Simulation summary

WPt4 (I4/m), -1.2% biaxial strain in the (110) plane
functional: PET-OMAD-S (machine-learned potential)
strain-induced change in total energy: 5.454 meV/atom
mean biaxial stress (tension positive): -4.970 GPa